{"compound": "(0 0 1) tetragonal NdAcON surface", "space_group": "P4/mmm, no. 123", "method": "r²SCAN", "specific surface energy [J/m2]": 0.81}
{"compound": "(11-20) rhombohedral ScAlO3 surface", "space_group": "R3c, no. 161", "method": "r²SCAN", "specific surface energy [J/m2]": 1.73}
{"compound": "(1 1 2) tetragonal AgCu4ZnO8 surface", "space_group": "I-4m2, no. 119", "method": "r²SCAN", "specific surface energy [J/m2]": 0.96}
{"compound": "(1 1 0) bcc Ba surface", "method": "r²SCAN", "specific surface energy [J/m2]": 0.34}
{"compound": "(0 0 1) orthorhombic PdRuSbTe3 surface", "space_group": "Pca21, no. 29", "method": "r2SCAN+rVV10", "specific surface energy [J/m2]": 0.85}
{"compound": "(1 2 3) tetragonal AgCuZnGeSe4 surface", "space_group": "I-4, no. 82", "method": "r²SCAN", "remark": "may be polar", "specific surface energy [J/m2]": 0.47}
{"compound": "(1 0 0) orthorhombic LaIrO3 surface", "space_group": "Pnma, no. 62", "method": "r²SCAN", "specific surface energy [J/m2]": 1.60}
{"compound": "(10-11) hexagonal TiTa2N3 surface", "space_group": "P63/mmc, no. 194", "method": "r²SCAN", "specific surface energy [J/m2]": 2.40}
{"compound": "(3 2 1) cubic Hf4ReOs3 surface", "space_group": "Im-3m, no. 229", "method": "r²SCAN", "specific surface energy [J/m2]": 3.09}
{"compound": "(0 1 0) orthorhombic Cs2RuRh3Sb4 surface", "space_group": "C222, no. 21", "method": "r2SCAN+rVV10", "specific surface energy [J/m2]": 0.43}
{"compound": "(0 5 1) orthorhombic Ta2NbCo3Si3 surface", "space_group": "Imm2, no. 44", "system": "no spin", "method": "r²SCAN", "remark": "may be polar", "specific surface energy [J/m2]": 2.89}
{"compound": "(3 3 1) cubic Os2TaAl surface", "space_group": "Fm-3m, no. 225", "method": "r2SCAN+rVV10", "specific surface energy [J/m2]": 3.81}
{"compound": "(10-14) rhombohedral Pd3S2 surface", "space_group": "R32, no. 155", "method": "RPBE", "specific surface energy [J/m2]": 0.32}
{"compound": "(0 4 1) orthorhombic HfCd surface", "space_group": "Cmcm, no. 63", "method": "PBEsol", "specific surface energy [J/m2]": 1.24}
{"compound": "(1 0 0) cubic LiNO3 surface", "space_group": "P4332, no. 212", "method": "r2SCAN+rVV10", "specific surface energy [J/m2]": 0.24}
{"compound": "(1 1 1) tetragonal Pd2GaSn3 surface", "space_group": "I-42d, no. 122", "method": "r²SCAN", "specific surface energy [J/m2]": 0.70}